Within LAK on r²SCAN geometries, a Ga atom (bonded to 4 O; 3.71 Å from the defect) at interstitial H (charge +1; as a hydroxyl; nearest metals Zn at 2.2 Å, Ga at 2.3 Å, In at 2.4 Å, In at 2.6 Å and Zn at 2.7 Å) in amorphous InGaZnO4 (remark: such values missed their lab check; a learned potential made the glass) is found to have a nuclear quadrupole coupling constant C_Q of ⁷¹Ga of 19.0 MHz.